Formula	Space group	Method	Mean distance from Dy to its 11 nearest neighbours [Å]
Dy1 In5 Pd1 Y2	Amm2	PBEsol	3.301